Calculated properties

r2SCAN+rVV10 predicts that the etch step (*N)3Si(OH) + H2O(g) → (*N)2Si(OH)2 + *NH (H2O breaking the Si-N back bond) on a-Si₃N₄ surface at coverages of 4.3 nm⁻² for NH₂ and 4.3 nm⁻² for NH (at the Si that starts bonded to O at 1.65, N at 1.74, N at 1.75 and N at 1.77 Å, whose 1.77 Å bond breaks, 1.16 nm² cell) (remark: this method missed its lab check on barriers; a lower path may exist; its edge-sharing tetrahedra may be unusually reactive; one patch of a glass that a learned potential made; one site of one small amorphous model; the surface is metastable, as it has a lower form) has a barrier height ΔE‡ above the adsorbed pre-reaction complex of 2.26 eV, a transition-state energy relative to the separated reactants of 1.60 eV and a backward activation energy E_a,b of 1.03 eV.
HSE06-D3(BJ)//r2SCAN+rVV10 with a CCSD(T) cluster correction predicts that the reaction O-GeH3* + H2O → O-GeH2(OH)* + H2 (co-reactant's ligand exchange; following O-H* + Ge2H6 → O-GeH3* + GeH4; the grafted Ge is bonded to one O of the surface; GeH3 = germyl) on α-cristobalite SiO2(101) with 4.9 single silanols per nm² (1.63 nm² cell) (remark: r2SCAN+rVV10 missed its lab check on barriers) has an intrinsic activation energy (adsorbed state to transition state) of 2.20 eV, a transition-state energy relative to the separated reactants of 1.52 eV and a reverse activation energy relative to the adsorbed products of 2.16 eV.
rev-vdW-DF2//r2SCAN+rVV10 gives the reaction TiCl4 → TiCl3* + Cl* (dissociative adsorption) on bare Co(0001) facet (0.84 nm² cell) (remark: r2SCAN+rVV10 missed its lab check on barriers) a ΔE‡ (from the adsorbed state) of 0.23 eV, a transition-state energy relative to the separated reactants of -2.12 eV and a ΔE‡_rev of 0.16 eV.
r2SCAN+rVV10 gives the reaction CH3(g) + H* → CH4(g) (abstraction by a radical) at a surface Sn atom next to Ge on hydrogen-covered germanium (001) 2×1 surface (2.56 nm² cell) (remark: this method missed its lab check on barriers; no saddle was found; the barrier from the intact adsorbed state is unknown) an activation barrier relative to the start of the reaction pathway of 0.00 eV and an overall activation energy, largest rise from any state to a later one, with desorption included of 0.14 eV.
HSE06-D3(BJ)//r2SCAN+rVV10 gives the reaction AlCl3(g) → AlCl2* + Cl* (dissociative adsorption; AlCl2 goes to the Ge rest atom and Cl to the Ge adatom) at an adatom and the nearest rest atom (bare Ge and bare Ge) on 2×2 adatom structure of clean Ge(111) (1.66 nm² cell) (remark: r2SCAN+rVV10 missed its lab check on barriers; the saddle may be that of another motion) a ΔE‡ (from the adsorbed state) of 0.80 eV, a transition-state energy relative to the separated reactants of -1.06 eV and a ΔE‡_rev of 0.01 eV.
rev-vdW-DF2 on r2SCAN+rVV10 geometries predicts that the reaction Hf-O + CH3OH → Hf-OCH3 + H-O of one molecule with one Hf-O bond in non-crystalline HfSiO₄ (at the bond with the lowest transition state found) (remark: barely checked against measurements; a learned potential made the glass; probably about 0.2 eV too low, to judge by coupled cluster on molecules; the search is unsure in glasses with a metal; includes the molecule's move from another atom, where it may react more easily) has an activation energy E_a from the lowest-energy pre-reaction state at the bond of 0.34 eV.
r2SCAN+rVV10 gives the etch step (*Si)2SiF2 + F(g) → (*Si)SiF3 + *Si• (F• breaking the Si-Si back bond; once the site has reacted with 1 F2) on Si₀.₅Ge₀.₅(100) (2×1) reconstruction with one F on each atom of the dimers (at a site where one Si atom starts bonded to F at 1.59, F at 1.59, Si at 2.34, Si at 2.35 Å, 1.22 nm² cell) (remark: this method missed its lab check on barriers; no saddle was found; one random arrangement of the alloy; semilocal DFT tends to lower or remove radicals' barriers) an E_a from the initial state of the path of 0.00 eV.
RPBE//r2SCAN+rVV10 predicts that the reaction O-H* + TiCp(NMe2)3 → O-Ti(NMe2)3* + CpH (first ligand exchange) on hydroxylated anatase-phase TiO₂ (001), terminal OH site density 4.7 per nm² (1.28 nm² cell) (remark: r2SCAN+rVV10 missed its lab check on barriers; a barrierless path may exist; a lower path may exist; charge probably enters the slab's conduction band, so it's sensitive to the k-mesh and method) has a ΔE‡ (from the adsorbed state) of 1.47 eV and an overall activation energy, largest rise from any state to a later one, with desorption included of 1.83 eV.
ωB97M-V//r2SCAN+rVV10 predicts that the etch step SF4(g) → 2 F (each on 1 In) + SF2 (on 1 P) (SF4 breaking its S-F bond) on clean InP(110) (1.47 nm² cell) (remark: not checked against measurements; the saddle may be that of another motion) has an E_a from the initial state of the path of 0.16 eV, a transition-state energy relative to the separated reactants of -0.41 eV and an activation barrier in the reverse direction of 1.04 eV.
r2SCAN+rVV10 gives the reaction H(g) + CH3* → CH4(g) (abstraction by a radical) at a surface C atom on otherwise H-passivated C(111) diamond surface (a neighbouring C bears H, 0.88 nm² cell) (remark: this method missed its lab check on barriers) a ΔE‡ (from the adsorbed state) of 0.98 eV, a transition-state energy relative to the separated reactants of 0.95 eV and a reverse activation energy from the adsorbed products of 2.34 eV.
RPBE//r2SCAN+rVV10 predicts that the reaction O-H* + InCp → O-In* + CpH (first ligand exchange) on amorphous InGaZnO4 with 6.9 OH per nm² (1.16 nm² cell) (remark: r2SCAN+rVV10 missed its lab check on barriers; a higher saddle may lie on the way; one patch of a glass that a learned potential made) has an intrinsic activation energy (adsorbed state to transition state) of 0.12 eV, a transition-state energy relative to the separated reactants of 0.81 eV, a reverse activation energy relative to the adsorbed products of 0.70 eV and an overall activation energy (maximum energy increase from any state to any later state, including desorption) of 0.81 eV.
r2SCAN+rVV10 predicts that the reaction N2H4(g) → N2H3* + H* (dissociative adsorption; N2H3 goes to the Ga atom and H to the N atom) at two top atoms that face each other across a trough (bare Ga and bare N) on unpassivated clean GaN(101̄0) surface (1.32 nm² cell) (remark: this method missed its lab check on barriers) has a ΔE‡ (from the adsorbed state) of 0.14 eV, a transition-state energy relative to the separated reactants of -2.04 eV and a ΔE‡_rev of 0.60 eV.
ωB97M-V//r2SCAN+rVV10 predicts that the reaction O-H* + VO(OiPr)3 → O-VO(OiPr)2* + iPrOH (first ligand exchange) on hydroxylated monoclinic HfO₂(1̄11) with 2.3×10¹⁴ cm⁻² terminal and 2.3×10¹⁴ cm⁻² bridging OH groups (1.31 nm² cell) (remark: r2SCAN+rVV10 missed its lab check on barriers) has a ΔE‡ (from the adsorbed state) of 0.56 eV and a transition-state energy relative to the separated reactants of -2.22 eV.
rev-vdW-DF2//r2SCAN+rVV10 gives the ligand transfer F* + B(CH3)3 → CH3* + BF(CH3)2, which hands CH3 to a top La atom (originally bonded to 9 F) on LaF₃ (0001) (1.33 nm² cell) (remark: r2SCAN+rVV10 missed its lab check on barriers; a higher saddle may lie on the way; a lower path may exist; the barrier may be largely the molecule's release from another site; the saddle covers only a later part of the step) a barrier height measured from the adsorbed state of 1.93 eV, a transition-state energy relative to the separated reactants of 1.38 eV and an overall energy barrier, desorption included (largest energy rise from any state to any later state) of 1.94 eV.
r2SCAN+rVV10 gives the etch step *OH + *OH → *O + H2O(g) (H2O forming from OH and a neighbouring OH; once the site has reacted with 2 HBr) on bare m-WO₃(001) surface (1.08 nm² cell) (remark: not checked against measurements; the initial surface may have a lower form) an activation energy of 0.90 eV and a reverse activation energy from the adsorbed products of 1.07 eV.
rev-vdW-DF2//r2SCAN+rVV10 gives the etch step H2O2(g) → H2O (near the surface, with no covalent bond to it) + O (on a further Si and a further Si), with the surface's Si-Si parted (the first reaction of H2O2 near the Si-Si dimer bond of (*Si)2(*SiH)SiH; biaxially strained by -2%) on Si(100)(2×1) with two H atoms per dimer (one on each Si) (1.14 nm² cell) (remark: r2SCAN+rVV10 missed its lab check on barriers; another bond may react more easily) a barrier height ΔE‡ above the adsorbed pre-reaction complex of 0.56 eV, a transition-state energy relative to the separated reactants of 0.34 eV, a backward activation energy E_a,b of 5.40 eV and an overall energy barrier (largest rise from any state to a later one) of 0.56 eV.
r2SCAN+rVV10 gives the reaction C2H5* → H* + C2H4(g) (β-hydride elimination; the group's β H atom goes to a surface As atom that is bonded to its site) at two atoms of one trimer (As-C2H5 and bare As) on otherwise clean GaAs(111)B-2×2 (1.66 nm² cell) (remark: not checked against measurements; a higher saddle may lie on the way; other bonds change too; the forward barrier counts from a state in which a bond has already changed; the saddle covers only part of the step; the surface rearranged as it relaxed) an activation barrier relative to the start of the reaction pathway of 1.71 eV and a reverse activation energy from the adsorbed products of 0.56 eV.
HSE06-D3(BJ)//r2SCAN+rVV10 predicts that the reaction O-H* + Ti(OiPr)4 → O-Ti(OiPr)3* + iPrOH (first ligand exchange) on m-ZrO₂(1̄11) carrying 2.3 terminal OH/nm², 2.3 bridging OH/nm² and 2.3 H₂O/nm² (1.33 nm² cell) (remark: r2SCAN+rVV10 missed its lab check on barriers) has a ΔE‡ (from the adsorbed state) of 0.79 eV, a transition-state energy relative to the separated reactants of -1.93 eV and a reverse activation energy from the adsorbed products of 0.09 eV.
r2SCAN+rVV10 predicts that the reaction Si-H + HBr → Si-Br + H2 of one molecule with one Si-H bond in hydrogenated amorphous silicon, with 10% H (modelled as H12Si108) (at one 1.5 Å bond picked as typical, with the attacked Si bonded to H at 1.50, Si at 2.33, Si at 2.35 and Si at 2.48 Å, and the leaving H to 1 Si) (remark: barely checked against measurements; a learned potential made the glass; probably about 0.2 eV too low, to judge by coupled cluster on molecules) has an activation energy E_a from the lowest-energy pre-reaction state at the bond of 0.06 eV.
r2SCAN+rVV10 gives the reaction O-H* + AlMe3 → O-AlMe2* + CH4 (first ligand exchange) on hydroxylated hexagonal La2O3(0001), with 10.0 OH per nm² (1.20 nm² cell) (remark: this method missed its lab check on barriers) a ΔE‡ (from the adsorbed state) of 0.72 eV and a transition-state energy relative to the separated reactants of -1.60 eV.
r2SCAN+rVV10 predicts that the reaction N2H4 → NH2* + NH2* (dissociative adsorption) on bare Nb(110) facet (1.23 nm² cell) (remark: this method missed its lab check on barriers) has a ΔE‡ (from the adsorbed state) of 0.28 eV, a transition-state energy relative to the separated reactants of -1.44 eV and a ΔE‡_rev of 3.66 eV.
r2SCAN+rVV10 gives the ligand transfer O* + COF2 → O-COF* + F*, which hands F to a top Al atom (originally bonded to 3 O) on clean surface of amorphous Al₂O₃ (1.11 nm² cell) (remark: not checked against measurements; a higher saddle may lie on the way; one patch of a glass that a learned potential made; the saddle covers only a later part of the step) a barrier height measured from the adsorbed state of 0.30 eV and a transition-state energy relative to the separated reactants of -1.14 eV.
RPBE//r2SCAN+rVV10 gives the ligand transfer F* + AlCl(CH3)2 → Cl* + AlF(CH3)2, which hands Cl to the added Zr atom (originally bonded to 6 F; already with 2 Cl in place of as many F) on β-ZrF4(100) with one added ZrF4 unit (1.54 nm² cell) (remark: r2SCAN+rVV10 missed its lab check on barriers; a higher saddle may lie on the way; a lower path may exist; the barrier may be largely the molecule's release from another site) a barrier height measured from the adsorbed state of 0.84 eV, a transition-state energy relative to the separated reactants of 0.43 eV, a reverse activation energy from the adsorbed products of 0.50 eV and an overall energy barrier, desorption included (largest energy rise from any state to any later state) of 0.84 eV.
rev-vdW-DF2 on r2SCAN+rVV10 geometries gives the reaction Sn-O + CH3OH → Sn-OCH3 + H-O of one molecule with one Sn-O bond in non-crystalline SnO₂ (at one 2.09 Å bond picked for a low product, with the attacked Sn bonded to 6 O, and the leaving O to 3 Sn at angles of 106° and 124° to the bond) (remark: barely checked against measurements; a learned potential made the glass; other bonds change too; probably about 0.2 eV too low, to judge by coupled cluster on molecules; the search is unsure in glasses with a metal; includes the molecule's move from another atom, where it may react more easily; a higher saddle may lie on the way) an activation energy E_a from the lowest-energy pre-reaction state at the bond of 1.04 eV.